Calculated properties

crystal	space group	case	theory	remark	result
low quartz (silica)	-	Si-site C paired with the Cu interstitial, charge +1, atom: Cu with 4 O at 2.06 to 2.14 Å and 1 C at 2.66 Å, part of the defect	r2SCAN ΔSCF	such values missed their lab check, which had only other elements	Cu 2p core-level binding energy shift relative to interstitial Cu in charge state +1 -0.49 eV; initial-state component of the Cu 2p XPS chemical shift, referenced to the copper interstitial in the +1 charge state -0.70 eV; final-state contribution to the Cu 2p core-level shift relative to interstitial Cu in charge state +1 0.21 eV
Cu2O	Pn-3m	N on O's site next to a vacancy of O, charge -1, atom: Cu with 1 O at 1.95 Å and 3 Cu at 2.44 Å, 1.4 Å from the defect	PBEsol ΔSCF on r2SCAN geometries	such values missed their lab check, which had only other elements	Cu 2p core-electron binding energy shift (ΔCEBE) relative to the pristine lattice -0.58 eV